formula & symmetry & case & functional & remark & result \\
\hline
Ba5Sb2O2 & Cc & - & r²SCAN & - & ΔE$_f$ -1.98 eV atom⁻¹ \\
MgInBr3 & Pnma & - & DD-RSH-CAM with spin-orbit coupling & - & calculated DD-RSH-CAM minimum direct gap minus fundamental gap 0.37 eV \\
Zr4CoNi & I422 & - & r²SCAN & - & average volume per atom 18.2 Å³/atom \\
neodymium chromium rhodium oxide (Nd$_8$Cr$_7$RhO$_{24}$) & P$\bar{1}$ & - & r2SCAN+U & 4f moments left out & max. atomic moment 2.39 Bohr magnetons; volume magnetization μ$_{0M}$ 0.08 T; energy of the lowest non-ferromagnetic order relative to the ferromagnetic state -36 meV per magnetic atom \\
cubic TiAl$_3$ & - & compare: structure & LDA against the same structure relaxed again & - & relative energy ΔE$_{LDA}$ with respect to the trial's reported lower-energy structure 34 meV per atom \\
Sb1 Si1 Te3 & R$\bar{3}$ & temperature: 300, carriers: holes, doping: 19 & r²SCAN & - & hole drift mobility along the second-best axis at room temperature from AMSET 25 cm2/V·s; fraction of hole scattering due to polar phonons in the pure crystal at room temperature 91 %; hole POP scattering rate at room temperature (undoped crystal) 74.8 per ps; AMSET-calculated mobility at room temperature for a hole concentration of 10¹⁹ cm⁻³ 53 cm2/V·s; σ (p = 10¹⁹ cm⁻³, 300 K, AMSET) 85 S/cm; deformation potential E$_{def}$ of the valence band 3.2 eV \\
aluminum zirconium nitride (AlZr$_4$N$_3$) & P6$_3$/mmc & - & GGA-PBEsol & - & average volume per atom 13.9 Å³/atom \\
thorium carbide (Th$_2$C) & R$\bar{3}$m & - & r2SCAN+D4 & - & exfoliation energy 108.9 meV/Å^2; exfoliation energy E$_{exf}$ (dispersion term omitted) 95.38 meV/Å^2 \\